Simulation summary

compound & space group & case & method & remark & result \\
\hline
free-standing (001) slab of tetragonal (P42/nmc) ZrO$_2$ with 6 cation layers & - & orientation given for a 3.6 × 3.6 × 5.2 Å bulk cell, top and bottom each with 2 × (O exchanged for 2 F) per 26 Å² & PBEsol on r2SCAN+rVV10 geometries & not checked against measurements & energy of the crystal that it was cut from relative to the bulk monoclinic (P21/c) phase 78.7 meV per cation \\
gaseous ZnH(NEt2) & - & name: (diethylamido)hydridozinc & r2SCAN-D4//ωB97X-D3(BJ) & not checked against measurements & vertical ionization energy 7.39 eV; adiabatic ionization energy 7.21 eV \\
Zn(CH$_3$)$_2$ + HI → Zn(CH$_3$)I + CH$_4$ protolysis transition state in the gas phase & - & on the S = 0 spin surface & ωB97X-D3(BJ) & - & H-C distance (forming bond) 1.66 Å; H-C Mayer bond order (forming bond) 0.20 \\
the aqueous equilibrium [WO2F(OH)(H2O)2] + HF ⇌ [WO2F2(H2O)2] + H2O & - & - & DLPNO-CCSD(T)/CBS//B3LYP-D4 plus ωB97M-V/SMD solvation with no outer waters & not checked against measurements, and ωB97M-V/SMD's mean absolute error on binding constants is 8.1 log units & log10 of the equilibrium constant at 25 °C 5.1 \\
wurtzite GaN with 4.17% Ca and 4.17% Ti on the cation sublattice & - & unstressed single-domain crystal, disorder represented by a single Ga$_{44}$Ca$_2$Ti$_2$N$_{48}$ quasirandom cell & HSE06 & not checked against measurements & elastic constant C11 337 GPa; elastic constant C12 133 GPa; elastic constant C13 104 GPa; elastic constant C33 354 GPa; elastic constant C44 92 GPa \\
pristine C54 TiSi$_2$(001) & - & C atom (in C4F3; bonded to 2 C, and to Si and Ti of the surface) of reacted hexafluorobutadiene (split into C4F3 (on Si and Ti) and 3 × F (on Ti)), θ = 0.64 nm⁻² & PBEsol ΔSCF on r2SCAN+rVV10 geometries & its lab check passed, but had no case like this; the thin slab distorts; the surface is metastable, as it has a lower form; other products may be lower & core-level C 1s binding energy (from the Fermi level, calibrated to one measured line) 283.78 eV \\
O substituting for one Al atom at a depth of 5.5 Å in Al-terminated γ-TiAl(110) & - & (hkl) based on the 4-atom cell, O displaced from the site after relaxation & BEEF-vdW on rescaled rev-vdW-DF2 geometries & the same calculation in rev-vdW-DF2 missed its lab check on pure metals & substitution energy (O taken from gaseous H2O minus H2, Al returned to solid Al) 0.68 eV \\
polar orthorhombic Hf$_{0.5}$Zr$_{0.5}$O$_2$ (space group Pca2_1) with 6.25% of the cations replaced by Y and 6.25% by Ta & - & coherently strained (001) film, +2% biaxial, disorder represented by one Hf$_{14}$Zr$_{14}$Y$_2$Ta$_2$O$_{64}$ quasirandom cell, single ferroelectric domain, 1-axis long, 3-axis parallel to the fluorite-referenced polarization & LDA & not checked against measurements & elastic constant C44 85 GPa; elastic constant C55 80 GPa; elastic constant C66 112 GPa \\
O-terminated TiN(111) (1 ML of O on the sites of the next N layer, with H on one third of the O atoms) & - & surface Ti atom (bonded to 3 O, and to 2 F of the adsorbate; 1.0 Å above the adsorbate-free surface's top heavy atom) beside reacted F2 (split into 2 × F (on Ti)), θ = 1.08 nm⁻² & r2SCAN on r2SCAN+rVV10 geometries & an idealized termination; other products may be lower & Bader charge of Ti (ground state) 2.32 e; Bader charge of Ti (with the core hole, counting its charge) 1.97 e \\
ZrO$_2$ (polar orthorhombic Pca2₁) doped with Sc on 6.25% of the cation sublattice and charge-balanced by vacancies on 1.56% of O sites & - & (001)-oriented film at +1% epitaxial strain, biaxial, one Zr$_{30}$Sc$_2$O$_{63}$ special quasirandom structure, uniform switching through the Pbcm phase, oxygen ions passing through the cation planes & LDA & the same calculation in r2SCAN+rVV10 missed its lab check; real films switch at far lower fields & intrinsic coercive field from the path's steepest slope (forward) 15.3 MV/cm; intrinsic coercive field from the path's steepest slope (backward) 15.0 MV/cm \\
aqueous cleavage of the Sn-O bond of Sn(OH)3-OZn(OH)(H2O)2 (a cluster model of an oxide of In, Ga, Zn or Sn, such as IGZO or ITO) by H3PO4 & - & 3 additional explicit H₂O, etchant at 1 mol L⁻¹, path starting with binding of the new group at the metal center & LC-ωPBE-D3(BJ)/SMD//B3LYP-D4 & this method missed its lab check; the change with temperature is unreliable; the metal has fewer neighbors than in many solids, so may react far more easily than its film; the metal may hold too few waters; ωB97M-V's barriers on metals are below measured ones; forms with a further bridge, which can be much lower, were left out & log10 of the Eyring rate per bond in s⁻¹ (80 °C, 1 mol/L of etchant) 4.0; log10 of the Eyring rate per bond in s⁻¹ (160 °C, 1 mol/L of etchant) 5.4 \\
gaseous SnEt & - & name: ethyltin & ωB97M-V without VV10//ωB97X-D3(BJ) & not checked against measurements & mean static electronic polarizability 11.8 Å³ \\
bare Cu(111) versus amorphous Ta2O5 with 4.7 OH per nm² & - & initial uptake of HfCl4 after the inhibitor butylphosphonic acid (100 Pa; a layer with a one-molecule gap in each cell wherever it stays), precursor at 10 Pa & transition-state theory on optB88-vdW//r2SCAN+rVV10 (no better than guessing on published processes) & r2SCAN+rVV10 missed its lab check on sticking probabilities; first steps on ideal surfaces, not a film's selectivity; one patch of a glass that a learned potential made; the slab has a lower form; this approach missed its lab check on selectivity; uptake on Cu(111) is rough; uptake on Ta2O5 is rough & log10 of the uptake rate on Cu(111) over that on Ta2O5 (150 °C) -10.4; log10 of the uptake rate on Cu(111) over that on Ta2O5 (250 °C) -9.2; log10 of the uptake rate on Cu(111) over that on Ta2O5 (350 °C) -8.4 \\
initially bare Cu(110), after adsorbing 5.6 Br per nm² & - & 0.72 nm² cell & r2SCAN+rVV10 & - & mean Bader charge before the modification (surface Cu bonded to 1 Br of the added atoms) 0.00 e; mean Bader charge after the modification (surface Cu bonded to 1 Br of the added atoms) 0.19 e; mean length of the intact back bonds to Cu before the modification (surface Cu bonded to 1 Br of the added atoms) 2.474 Å; mean length of the intact back bonds to Cu after the modification (surface Cu bonded to 1 Br of the added atoms) 2.503 Å \\
anatase TiO$_2$:Zr (1 Zr_Ti per 8 f.u.) & - & P$\bar{4}$2m symmetry, no external stress, undistorted anatase cell axes, a ≤ b & PBEsol on r2SCAN+rVV10 geometries & not checked against measurements & mean Born effective charge of Ti along a 6.49 e; mean Born effective charge of Ti along b 6.49 e; mean Born effective charge of Ti along c 5.56 e; mean Born effective charge of Zr along a 5.91 e; mean Born effective charge of Zr along b 5.91 e; mean Born effective charge of Zr along c 5.82 e \\
silicon & Fd$\bar{3}$m & iron interstitial at an intrinsic-type stacking fault with (111) fault plane, q = 0 & r2SCAN & not checked against measurements & segregation energy (on the lowest site in the fault, negative if bound) 0.004 eV \\
corundum (alumina) & - & Rh interstitial, total magnetic moment 2 μB for q = +1 and 1 μB for q = 0 & r2SCAN & - & mass-weighted displacement ΔQ between the charge states (+1/0) 5.77 amu^½ Å; largest displacement of an atom between the charge states (+1/0) 0.48 Å \\
low quartz (silica) & - & Cr atom occupying a Si lattice site, charge -2, spin 2, about C2 symmetry, nucleus: O with 2 Si at 1.60 to 1.63 Å, 3.47 Å from the atom with the most spin, mean of 2 alike & HSE06 & - & principal ¹⁷O hyperfine value (smallest in size) 0.13 MHz; principal ¹⁷O hyperfine value (middle in size) 0.15 MHz; principal ¹⁷O hyperfine value (largest in size) -0.66 MHz; core-polarization part of the isotropic ¹⁷O hyperfine coupling 0.03 MHz \\
wz-Al$_{0.67}$Sc$_{0.33}$N with a cation-site La concentration of 16.7% & - & (0001)-oriented film at +2% biaxial strain, single Al$_{24}$Sc$_{16}$La$_8$N$_{48}$ special quasirandom structure & r2SCAN+rVV10 & - & mean Bader charge of Al 2.47 e; mean Bader charge of Sc 1.88 e; mean Bader charge of La 1.81 e; mean Bader charge of N -2.17 e \\
free-standing (101) slab of tetragonal (P42/nmc) Hf$_{0.5}$Zr$_{0.5}$O$_2$ with 4 cation layers & - & indices based on a 3.6 × 3.6 × 5.2 Å unit cell, layered Hf/Zr ordering, bare surfaces & r2SCAN+rVV10 & not checked against measurements & surface stress along the cell's 7.16 Å edge (positive if tensile) 5.74 N/m; surface stress perpendicular to the cell's 7.16 Å edge (positive if tensile) 4.93 N/m; magnitude of the shear surface stress along the cell's 7.16 Å edge 0.08 N/m \\
near-interface V_O, monoclinic HfO$_2$(001) on amorphous SiO$_2$ & - & 2.5 Å into the monoclinic HfO2 from interface 1, total charge 0, reaction: among the atoms of the O vacancy + H2, a step that breaks Hf-H and forms Hf-H and Hf-H & HSE06 & one path at one site in one model; the start was held apart, and is no minimum; the path dips below its end; the products have a lower arrangement; not checked against measurements & reaction energy (final less initial state) -0.95 eV \\
uncovered amorphous HfO$_2$ surface & - & reaction Hf* + HCOOH(g) → Hf(HCOO)* + H* (on O) at a top Hf atom (originally bonded to 5 O), A = 1.19 nm² per surface cell & rev-vdW-DF2//r2SCAN+rVV10 & not checked against measurements; one patch of a glass that a learned potential made & reaction energy of the ligand's uptake -2.49 eV \\
Rh(111) (clean surface) & - & C atom (bonded to 2 H, O and C; one of 4 alike) of intact adsorbed Si(OEt)4, θ = 1.01 nm⁻² & PBEsol ΔSCF on r2SCAN+rVV10 geometries & its lab check passed, but had no case like this; the hole is probably overscreened in this small cell & core-level C 1s binding energy (from the Fermi level, calibrated to one measured line) 286.52 eV \\
tetragonal P42/nmc Hf$_{0.5}$Zr$_{0.5}$O$_2$ & - & in-plane lattice fixed to the polar phase's (111) plane at -3% biaxial strain, most stable orientation of this phase, one Hf$_{16}$Zr$_{16}$O$_{64}$ special quasirandom structure & LDA & not checked against measurements; the tetragonal cell is distorted, and is tetragonal only on average & mean optical permittivity 5.14 \\
gas-phase protolysis Ru(EtCp)(dmpd) + CH3OH → Ru(CH3O)(EtCp) + Hdmpd & - & Hdmpd: 2,4-dimethyl-1,3-pentadiene, dmpd: 2,4-dimethylpentadienyl & r2SCAN-D4//ωB97X-D3(BJ) & the same calculation in ωB97M-V missed its lab check on activation energies; the saddle lies below the separated products & activation enthalpy at 298 K (from separated reactants, singlet path) 51.2 kJ/mol \\
a Si dangling bond (backed by three Si) near the interface of Si2N2O on Si(001) & - & 1.0 Å into the Si from interface 2, total charge 0, reaction: Si-H + H2O → Si-OH + H2 & r2SCAN + transition-state theory with a kT/h prefactor & one path at one site in one model; the bonds that change differ from those named; not checked against measurements & log10 of the zero-point-corrected forward rate per second (at 125 °C) -1.3; log10 of the zero-point-corrected forward rate per second (at 400 °C) 4.7; log10 of the zero-point-corrected reverse rate per second (at 125 °C) -2.2; log10 of the zero-point-corrected reverse rate per second (at 400 °C) 4.2 \\
otherwise unpassivated Al$_{0.5}$Ga$_{0.5}$N(10$\bar{1}$0) surface & - & reaction NH3(g) + CH3* → NH2* + CH4(g) (exchange with a surface group; the molecule's H atom bonds to the surface group's C atom, and the rest of the molecule stays on the surface) at a surface Ga atom, with an H-terminated N neighbour, 1.27 nm² supercell & r2SCAN+rVV10 & not checked against measurements; a higher saddle may lie on the way; one random arrangement of the alloy; the barrier may be largely the molecule's release from another site; the saddle covers only a later part of the step & activation barrier (from the adsorbed state) 1.43 eV; transition-state energy (relative to the separated reactants) -0.18 eV; reverse barrier (from the adsorbed products) 0.56 eV \\
isolated Ba⁰–Hf⁰ atom pair & - & ΔE = E$_{pair}$ − ΣE_atom, lowest electronic state identified & scalar-relativistic ωB97M-V & not checked against measurements & interaction energy (0.4 Å apart) 8517.4 eV; interaction energy (0.45 Å apart) 5876.0 eV; interaction energy (0.5 Å apart) 4191.8 eV; interaction energy (0.6 Å apart) 2287.2 eV; interaction energy (0.7 Å apart) 1306.7 eV; interaction energy (0.8 Å apart) 775.7 eV \\
dissociative electron attachment to gas-phase CH$_3$CHF yielding H⁻ and CH$_3$CF & - & parent molecule: 1-fluoroethyl radical & B2GP-PLYP-D3(BJ)//ωB97X-D3(BJ) & not checked against measurements & thermochemical threshold energy at 0 K 3.29 eV \\
dissociative electron attachment to gas-phase HfFCl yielding Cl⁻ and HfF & - & - & PBE0-D3(BJ)//ωB97X-D3(BJ) & not checked against measurements & thermochemical threshold energy at 0 K 1.52 eV \\
atomic nitrogen adsorbed as a layer on Si-terminated CoSi$_2$(111) & - & lateral cell area: 1.12 nm² & optB88-vdW//rev-vdW-DF2 & not checked against measurements; the surface itself rearranges; at best metastable in rev-vdW-DF2; lies above a mixture of thinner and denser layers in rev-vdW-DF2 & mean formation energy per adsorbate (5.4 per nm², against N2(g)) -0.05 eV \\
a 3-atom Sb cluster on bare AlN(10-10) & - & unreacted with the surface & rev-vdW-DF2 & the same calculation in r2SCAN+rVV10 missed its lab check & energy of the heaped or upright form less the flat-lying form 1.32 eV \\